Within r2SCAN+rVV10, the band of the O-H stretch of hydrogen-bonded OH bonded to Si (one mode per cell) at the reacting site before the step O-Ru(C5H5)* + HCOOH → O-Ru(O2CH)* + CpH (earlier: RuCp2 binds at O-H and loses Cp as CpH) on α-cristobalite SiO2(101) with 4.9 single silanols per nm² (1.6 nm² cell) (remark: not checked against measurements) is found to have an infrared intensity (per cell, field normal to the surface) of 19 km/mol.
Within PBEsol, the band of the C-Si stretch of SiH3 bonded to C (mixed with the skeletal bend at C bonded to four Si; one mode per cell) at the reacting site after the step SiH4(g) → SiH3* + H* (at the two atoms of one dimer (bare Si and bare C)) on clean Si(001)-2×1 (2.4 nm² cell) (remark: not checked against measurements; another conformer than in r2SCAN+rVV10; the product may have lower forms) is found to have an infrared intensity (per cell, field normal to the surface) of 0.5 km/mol.
The band of the bend of OH bonded to Ga and In (the higher in wavenumber of 2 such; one mode per cell) at the reacting site after the step O-GaMe2* + H2O → O-GaMe(OH)* + CH4 (earlier: GaMe3 binds at O-H and loses Me as CH4) on amorphous InGaZnO₄ slab bearing 6.9 OH per square nanometer of surface (1.2 nm² supercell) was studied in rev-vdW-DF2 (remark: not checked against measurements; one small patch, and a learned potential made the glass; the product may have lower forms), where its infrared intensity (per cell, field normal to the surface) equals 7.4 km/mol.
The band of the bend of CH bonded to two C (the 5th highest in wavenumber of 9 such; 2 modes per cell) at the reacting site after the step N-H* + SiPh(OMe)3 → N-SiPh(OMe)2* + MeOH on β-Si3N4(0001) with 6.0 NH2 and 6.0 NH per nm² (1.5 nm² cell) was studied in PBEsol (remark: not checked against measurements; the product may have lower forms), where its infrared intensity (per cell, field normal to the surface) equals 11 km/mol.
Within r2SCAN+rVV10, the band of the Mo-N stretch of NH2 bonded to Mo and N (mixed with the skeletal bend at NH bonded to two Mo and N; one mode per cell) at the reacting site after the step N2H4 → NHNH2* + H* (N2H4 dissociates at a bond to H) on (2×1)-O on Mo(110), 0.5 ML, threefold hollow adsorption (1.1 nm² supercell) (remark: not checked against measurements; the product may have lower forms) is found to have an infrared intensity (per cell, field normal to the surface) of 0.0 km/mol.
The band of the umbrella of CH3 bonded to Al (2 modes per cell) at the reacting site after the step O-SiMe3* + AlMe3 → O-AlMe2* + SiMe4 (earlier: SiMe3(NMe2) binds at O-H and loses NMe2 as HNMe2) on hydroxylated α-Al2O3(0001), with 15.3 bridging OH per nm² (1.4 nm² cell) was studied in PBEsol (remark: not checked against measurements; the product may have lower forms; rough, from few k-points), where its infrared intensity (per cell, summed over both in-plane directions) equals 30 km/mol.
Within rev-vdW-DF2, the band of the Si-O stretch of O bonded to Hf and Si (one mode per cell) at the reacting site after the step O-H* + SiMe3Cl → O-SiMe3* + HCl on OH-covered monoclinic HfO₂(1̄11) (2.3 terminal OH nm⁻², 2.3 bridging OH nm⁻²) (1.3 nm² supercell) (remark: not checked against measurements; the product may have lower forms) is found to have an infrared intensity (per cell, field normal to the surface) of 230 km/mol.